[an optimally tuned hybrid (PBE-based)] SiSe (silicon monoselenide) (Cmc2₁): tuned share of exact exchange at short range = 34.8 %, spread of the Wannier function that it's tuned on = 2.24 Å²